{"formula": "SiCH3/Mo(110)", "xc": "optB88-vdW//rev-vdW-DF2", "remark": "the same calculation in rev-vdW-DF2 missed its lab check", "formation energy w.r.t. CH4(g) + SiH4(g) + H2(g) [eV]": -1.25}
{"formula": "an O vacancy near the interface of amorphous SiO2 on amorphous InGaZnO4 (model 2)", "case": "6.4 Å into the amorphous InGaZnO4 from interface 2, at a site bonded to 2 Ga + 1 In + 1 Zn, Fermi level at the VBM of amorphous InGaZnO4, against O2 molecules", "xc": "DFT (r2SCAN)", "remark": "one site in one model; not checked against measurements", "formation energy, charge state 0 [eV]": 4.52}
{"formula": "H adatom on Ru(0001) precovered with 7.5 H atoms per nm²", "case": "in-plane cell area 1.59 nm²", "xc": "optB88-vdW//rev-vdW-DF2", "remark": "the same calculation in rev-vdW-DF2 missed its lab check on clean surfaces", "energy of formation from H2(g) [eV]": -0.50}
{"formula": "CCHCHCCCHCC/Ir(211)", "xc": "optB88-vdW//rev-vdW-DF2", "remark": "the same calculation in rev-vdW-DF2 missed its lab check", "ΔE_form (ref. CH4(g) and H2(g)) [eV]": 9.05}